According to r2SCAN, monoclinic Pt8Ga3Ge (space group Pm) has an E_f of -0.52 eV per atom.